Calculated properties

tetragonal TiIn$_{4}$N$_{5}$ in I$\bar{4}$m2 / GGA-PBEsol / volume 14.8 Å³ per atom
Ca2IrPt3 in R-3m / SCAN+rVV10 / volume 17.6 Å³ per atom
monoclinic Y$_{6}$AlGaSe$_{4}$ in C2/m / GGA-PBEsol / volume 23.8 Å³ per atom
tetragonal CuAu$_{2}$Zn in P4/mmm / MACE-MPA-0 (machine-learned potential) / volume 15.6 Å³ per atom